{"formula": "SnCd₂GeN₄", "sg": "I4̄, no. 82", "xc": "DFT-PBEsol", "formation energy [eV per atom]": 0.05}
{"formula": "NiCoAg₁₀", "sg": "I4/mmm, no. 139", "xc": "DFT-PBEsol", "formation energy [eV per atom]": 0.15}
{"formula": "NbSnBa₂O₆", "sg": "Fm3̄m, no. 225", "xc": "MACE-MPA-0 (machine-learned potential)", "formation energy [eV per atom]": -2.60}
{"formula": "Ba₂CN₂BrI", "sg": "Cm, no. 8", "xc": "DFT (r2SCAN)", "formation energy [eV per atom]": -1.62}
{"formula": "CuRh₂Mo", "sg": "I4/mmm, no. 139", "xc": "optB86b-vdW", "formation energy [eV per atom]": -0.12}
{"formula": "MgTa2S6", "sg": "C2/m", "xc": "DFT (LDA)", "remark": "doubtful: it includes the strain energy of another functional's geometry", "formation energy [eV per atom]": -0.93}
{"formula": "InGa4N3As2", "sg": "R3m", "xc": "hybrid DFT (HSE06)", "formation energy [eV per atom]": -0.09}
{"formula": "V5Ir", "sg": "Cmmm", "xc": "MACE-MPA-0 (machine-learned potential)", "formation energy [eV per atom]": -0.31}
{"formula": "AgCu2Al2", "sg": "Cm", "xc": "mBEEF", "formation energy [eV per atom]": -0.19}
{"formula": "AlInSb₂", "sg": "P2/m, no. 10", "xc": "mBEEF", "remark": "doubtful: it includes the strain energy of another functional's geometry", "formation energy [eV per atom]": 0.08}
{"formula": "Pb₂Fe", "sg": "I4/mcm, no. 140", "xc": "PET-OMat-S (machine-learned potential)", "formation energy [eV per atom]": 0.31}
{"formula": "Ag₂BaSiSe₄", "sg": "I222, no. 23", "xc": "PET-OMat-S (machine-learned potential)", "formation energy [eV per atom]": -0.79}
{"formula": "Ga5Al2PAs6", "sg": "R3m", "xc": "DFT-PBEsol", "formation energy [eV per atom]": -0.36}
{"formula": "B1 lead sulfide", "observed": "formation enthalpy -100.4 kJ/mol (298 K)", "xc": "r2SCAN+rVV10", "formation energy [eV per atom]": -0.74}
{"formula": "chalcopyrite lithium indium diselenide", "sg": "I4̄2d, no. 122", "xc": "DFT (LDA)", "formation energy [eV per atom]": -0.85}
{"formula": "Al₃Ga₃B₂P₈", "sg": "R3m, no. 160", "xc": "PBEsol+D3(BJ)", "remark": "doubtful: it includes the strain energy of another functional's geometry", "formation energy [eV per atom]": -0.25}
{"formula": "wurtzite ZnSe", "sg": "P63mc", "observed": "ZnSe (F-43m): formation enthalpy -159.1 kJ/mol (298 K)", "xc": "PET-OMAD-S (machine-learned potential)", "formation energy [eV per atom]": -0.67}
{"formula": "Mg3Ti2", "sg": "R-3m", "xc": "r2SCAN+SOC", "formation energy [eV per atom]": 0.06}
{"formula": "RhReZr₂", "sg": "P4/mmm, no. 123", "xc": "GAM", "formation energy [eV per atom]": -0.50}
{"formula": "Ba₂OTe", "sg": "P4/nmm, no. 129", "xc": "DFT (LDA)", "remark": "doubtful: it includes the strain energy of another functional's geometry", "formation energy [eV per atom]": -2.31}
{"formula": "Cd₃Pd₂", "sg": "P3̄m1, no. 164", "xc": "PET-OMat-S (machine-learned potential)", "formation energy [eV per atom]": -0.31}
{"formula": "YScInN3", "sg": "Imm2", "xc": "DFT (r2SCAN)", "formation energy [eV per atom]": -1.35}
{"formula": "LaSeS", "sg": "Cm", "xc": "PET-OMat-S (machine-learned potential)", "formation energy [eV per atom]": -1.76}
{"formula": "KAgCdS2", "sg": "P2/c", "xc": "PET-MAD-S 1.6+D3(BJ) (machine-learned potential)", "formation energy [eV per atom]": -0.86}